First-principles data

## orthorhombic Ag2AuZn3 (space group Fmmm)
r2SCAN meta-GGA results
ε_2^inter(3 eV): 9.0
ε_2^inter(5 eV): 3.4

## triclinic Sm2Cu(SO4)2(TeO3)2 (space group P-1)
r2SCAN+U results
mean-field transition temperature T_MF without 4f moments: 7.2 K
θ_CW without 4f moments: -7.2 K